When the reaction Ir(hfac)(CO)* → Ir(CO)* + hfac* on Ir(100) (hfac: hexafluoroacetylacetonate) is calculated with harmonic transition-state theory on r2SCAN+rVV10//rev-vdW-DF2 (remark: the same calculation in rev-vdW-DF2 missed its lab check on barriers; a bond is so stretched that an adsorbate may be little more than its pieces; the barrier may be too low, as DFT didn't follow the whole path), the log10 of the forward rate constant in s⁻¹ (200 °C) is 5.1, the log10 of the forward rate constant in s⁻¹ (300 °C) is 6.4 and the log10 of the forward rate constant in s⁻¹ (400 °C) is 7.3. When the reaction Co(tmeda)Cl2* → Co(CH3N(CH3)CH2CHN(CH3)CH3)Cl2* + H* on Si-terminated CoSi2(111) (tmeda: tetramethylethylenediamine) is calculated with harmonic transition-state theory on rev-vdW-DF2 (remark: this method missed its lab check on barriers; the barrier may be far too high, as the path may not begin at the reactant's lowest pose; only an estimate, as no saddle converged), the log10 of the forward rate constant in s⁻¹ (200 °C) is 5.8, the log10 of the forward rate constant in s⁻¹ (300 °C) is 7.0, the log10 of the forward rate constant in s⁻¹ (400 °C) is 7.9 and the log10 of the reaction probability per collision from the gas (300 °C) is 0.0. We ran harmonic transition-state theory on r2SCAN+rVV10//rev-vdW-DF2 on the reaction Al(N(CH3)2)3* → Al(N(CH3)2)2* + N(CH3)2* on Al-terminated RuAl(100) precovered with 2.5 (Cp) per nm² (lateral cell area: 1.61 nm²) (remark: the same calculation in rev-vdW-DF2 missed its lab check on clean surfaces' barriers; may be too fast, as any rise to the separated fragments isn't counted) and found that its log10 of the forward rate constant in s⁻¹ (200 °C) is 4.4, its log10 of the forward rate constant in s⁻¹ (300 °C) is 6.3 and its log10 of the forward rate constant in s⁻¹ (400 °C) is 7.6. When the reaction NiCp(NO)* → Ni(cyclo[CCHCHCHCH])(NO)* + H* on Ni/Si-terminated NiSi(111) precovered with 7.8 Ni per nm² (1.16 nm² cell) is calculated with harmonic transition-state theory on RPBE//rev-vdW-DF2 (remark: may be too fast, as any rise to the separated fragments isn't counted), the log10 of the forward rate constant in s⁻¹ (200 °C) is 4.5, the log10 of the forward rate constant in s⁻¹ (300 °C) is 5.9, the log10 of the forward rate constant in s⁻¹ (400 °C) is 6.9 and the log10 of the reaction probability per collision from the gas (300 °C) is 0.0. When the reaction SiH2I* → SiH2* + I* on Si-terminated ZrSi2(021) (axes c < a < b) is calculated with harmonic transition-state theory on rev-vdW-DF2 (remark: this method missed its lab check on barriers; a pose with a barely broken bond is lower), the log10 of the forward rate constant in s⁻¹ (200 °C) is 11.7, the log10 of the forward rate constant in s⁻¹ (300 °C) is 12.0 and the log10 of the forward rate constant in s⁻¹ (400 °C) is 12.2. When the reaction Ru(CH2CHCHCH2)(PhEt)* → Ru(PhEt)* + CH2CHCHCH2* on Ru(0001) precovered with 7.5 NH per nm² (1.59 nm² cell, PhEt: ethylbenzene) is calculated with harmonic transition-state theory on rev-vdW-DF2 (remark: this method missed its lab check on clean surfaces' barriers; an adsorbate's ring lies on the surface, and has nearly left its metal; the layer has a lower arrangement that the search missed; the barrier may be far too high, as the path may not begin at the reactant's lowest pose; a lower path may have been missed; only an estimate, as no saddle converged; may be too fast, as any rise to the separated fragments isn't counted), the log10 of the forward rate constant in s⁻¹ (200 °C) is -3.2, the log10 of the forward rate constant in s⁻¹ (300 °C) is 0.2 and the log10 of the forward rate constant in s⁻¹ (400 °C) is 2.6. We ran harmonic transition-state theory on RPBE//rev-vdW-DF2 on H2(ads) → 2 H(ads) on Al/Co-terminated CoAl(110), CH3 precoverage 7.7 nm⁻² (lateral cell area: 0.91 nm²) (remark: it may split as it lands) and found that its log10 of the forward rate constant in s⁻¹ (200 °C) is -4.7, its log10 of the forward rate constant in s⁻¹ (300 °C) is -2.1 and its log10 of the forward rate constant in s⁻¹ (400 °C) is -0.4. We ran harmonic transition-state theory on optB88-vdW//rev-vdW-DF2 on AlI3(ad) → AlI2(ad) + I(ad) on Al/Sc-terminated Al3Sc(111) precovered with N(CH3)2 at 4.3 × 10¹⁴ cm⁻² (lateral cell area: 1.16 nm²) (remark: the same calculation in rev-vdW-DF2 missed its lab check on clean surfaces' barriers; an adsorbed state may be short-lived; the layer rearranges into a higher form than its reference, and a lower one may exist; may be too fast, as any rise to the separated fragments isn't counted) and found that its log10 of the forward rate constant in s⁻¹ (200 °C) is 5.8, its log10 of the forward rate constant in s⁻¹ (300 °C) is 7.1 and its log10 of the forward rate constant in s⁻¹ (400 °C) is 7.9. We ran harmonic transition-state theory on r2SCAN+rVV10//rev-vdW-DF2 on the elementary step CH2N* → HCN* + H* at the Si/Ti-terminated (0001) surface of Ti5Si3 (remark: the same calculation in rev-vdW-DF2 missed its lab check on barriers; run without spin, with rev-vdW-DF2's change with spin added; the program warned about an electronic state) and found that its log10 of the forward rate constant in s⁻¹ (200 °C) is 8.8, its log10 of the forward rate constant in s⁻¹ (300 °C) is 9.5, its log10 of the forward rate constant in s⁻¹ (400 °C) is 9.9 and its log10 of the backward rate constant in s⁻¹ (300 °C, per site at unit coverages) is -6.2. We ran harmonic transition-state theory on rev-vdW-DF2 on the elementary step CCCC(CF3)O* → CCCC(CF2)O* + F* on the Al/Cu-terminated θ-CuAl2(101) surface (remark: this method missed its lab check on barriers; the surface itself rearranges) and found that its log10 of the forward rate constant in s⁻¹ (200 °C) is 9.0, its log10 of the forward rate constant in s⁻¹ (300 °C) is 9.6, its log10 of the forward rate constant in s⁻¹ (400 °C) is 10.1 and its log10 of the backward rate constant in s⁻¹ (300 °C, per site at unit coverages) is -0.8. When hydrogenation of the surface acac ligand to Hacac* by HCOOH*, leaving HCOO*, on Pt(111) (Hacac: acetylacetone (enol), acac: acetylacetonate) is calculated with harmonic transition-state theory on rev-vdW-DF2 (remark: this method missed its lab check on barriers), the log10 of the forward rate constant in s⁻¹ (200 °C, per site at unit coverages) is 12.5, the log10 of the forward rate constant in s⁻¹ (300 °C, per site at unit coverages) is 12.5, the log10 of the forward rate constant in s⁻¹ (400 °C, per site at unit coverages) is 12.4 and the log10 of the backward rate constant in s⁻¹ (300 °C, per site at unit coverages) is 10.3. When the fragmentation Ta(CO)3(a) → Ta(CO)2(a) + CO(a) on (10-11)-oriented ε-TaN with nitrogen termination is calculated with harmonic transition-state theory on optB88-vdW//rev-vdW-DF2 (remark: the same calculation in rev-vdW-DF2 missed its lab check on barriers), the log10 of the forward rate constant in s⁻¹ (200 °C) is 8.7, the log10 of the forward rate constant in s⁻¹ (300 °C) is 9.3, the log10 of the forward rate constant in s⁻¹ (400 °C) is 9.7 and the log10 of the backward rate constant in s⁻¹ (300 °C, per site at unit coverages) is 10.0. We ran harmonic transition-state theory on r2SCAN+rVV10//rev-vdW-DF2 on AlH(CH3)2* → AlH(CH3)* + CH3* on the (110) face of RhAl, Al/Rh-terminated, with 11.9 F nm⁻² preadsorbed (lateral cell area: 1.01 nm²) (remark: the same calculation in rev-vdW-DF2 missed its lab check on clean surfaces' barriers; the surface itself rearranges; an adsorbed state may be short-lived; it may split as it lands; the layer has a lower arrangement that the search missed; may include a further rebuilding of the surface; may be too fast, as any rise to the separated fragments isn't counted) and found that its log10 of the forward rate constant in s⁻¹ (200 °C) is 10.6, its log10 of the forward rate constant in s⁻¹ (300 °C) is 11.0 and its log10 of the forward rate constant in s⁻¹ (400 °C) is 11.3. When the reaction NbCl5* + Si* -> NbCl4* + SiCl* on silicon-terminated NbSi2(10-12) precovered with 13.7 Si/nm² (lateral cell area: 1.53 nm²) is calculated with harmonic transition-state theory on optB88-vdW//rev-vdW-DF2 (remark: the same calculation in rev-vdW-DF2 missed its lab check on clean surfaces' barriers; a ligand has nearly left the adsorbed molecule; the surface itself rearranges; the layer has a lower arrangement that the search missed; may be too fast, as any rise to the separated fragments isn't counted), the log10 of the forward rate constant in s⁻¹ (200 °C, per site at unit coverages) is 4.8, the log10 of the forward rate constant in s⁻¹ (300 °C, per site at unit coverages) is 6.2 and the log10 of the forward rate constant in s⁻¹ (400 °C, per site at unit coverages) is 7.2. We ran harmonic transition-state theory on r2SCAN+rVV10//rev-vdW-DF2 on dissociation of adsorbed SiH3Cl into SiH2Cl* and H* on Ni-terminated δ-Ni2Si(100) (lattice parameters b < a < c) bearing 13.4 Si atoms per nm² (lateral cell area: 1.05 nm²) (remark: the same calculation in rev-vdW-DF2 missed its lab check on clean surfaces' barriers; the surface itself rearranges) and found that its log10 of the forward rate constant in s⁻¹ (200 °C) is 7.7, its log10 of the forward rate constant in s⁻¹ (300 °C) is 8.4, its log10 of the forward rate constant in s⁻¹ (400 °C) is 8.9, its log10 of the backward rate constant in s⁻¹ (300 °C, per site at unit coverages) is -6.5 and its log10 of the reaction probability per collision from the gas (300 °C) is -3.3. We ran harmonic transition-state theory on optB88-vdW//rev-vdW-DF2 on the reaction AlCpCl2* → AlCpCl* + Cl* on Al-terminated Ni2Al3(10-11) (remark: the same calculation in rev-vdW-DF2 missed its lab check on barriers) and found that its log10 of the forward rate constant in s⁻¹ (200 °C) is 8.2, its log10 of the forward rate constant in s⁻¹ (300 °C) is 8.7, its log10 of the forward rate constant in s⁻¹ (400 °C) is 9.0, its log10 of the backward rate constant in s⁻¹ (300 °C, per site at unit coverages) is 8.9 and its log10 of the reaction probability per collision from the gas (300 °C) is 0.0.